Computed values

Calculations on a free-standing (101) slab of tetragonal (P42/nmc) ZrO2 with 5 cation layers (top and bottom surfaces each with 1 HCl added per 45 Å², Miller indices of the 3.6 × 3.6 × 5.2 Å cell) with PBEsol on r2SCAN+rVV10 geometries (remark: not checked against measurements) yield a surface energy γ (mean of both faces, relative to the crystal and free HCl at 0 K) of 0.5 J m⁻², a ΔE vs. bulk m-phase (P21/c) and free HCl at 0 K of 230.7 meV per cation, an E_rel of the parent crystal (reference: bulk monoclinic P21/c) of 78.7 meV per cation and a binding energy per adsorbed HCl relative to the pristine film (negative for favorable binding) of -1.860 eV.

With r2SCAN on r2SCAN+rVV10 geometries, we obtain for a free-standing (111) film of 3 cation layers cut from brookite (Pbca) TiO2 (indexed on a 9.2 × 5.4 × 5.1 Å cell, bare) (remark: not checked against measurements) a surface energy γ (mean of both faces) of 1.0 J m⁻² and a magnitude of the vacuum potential step across the slab of 0.00 eV.

With PBEsol on r2SCAN+rVV10 geometries, we obtain for a free-standing (100) film of 6 cation layers cut from polar orthorhombic (Pca21) Hf0.5Zr0.5O2 (polar axis c, Hf and Zr in alternate planes, with 1 × (3 O replaced by 2 N) on each face per 26 Å² cell) (remark: not checked against measurements) a surface energy γ (mean of both faces, relative to the crystal and free NH3 and H2O at 0 K) of 4.7 J m⁻², an energy with respect to the bulk monoclinic (P21/c) phase and isolated NH3 and H2O molecules at 0 K of 1311.2 meV per cation, an E_rel of the parent crystal (reference: bulk monoclinic P21/c) of 55.2 meV per cation, a formation energy from the clean slab per 2 N substituted for 3 O (NH3 consumed, H2O released, negative if exothermic) of 5.079 eV and a ΔE_vac (P+ surface minus P− surface) of -0.23 eV.

With LDA on r2SCAN+rVV10 geometries, we obtain for a (0001)-cut slab of B4 (wurtzite, P63mc) ZnO with 3 cationic layers and vacuum on both sides (2×2 slab, positive and negative faces covered with OH⁻ and H⁺, respectively, at 2 per 36 Å² each) (remark: not checked against measurements) a surface energy γ (mean of both faces, relative to the crystal and free H2O at 0 K) of 0.5 J m⁻² and an energy with respect to bulk wurtzite (P63mc) and gas-phase H2O at 0 K of 181.3 meV per cation.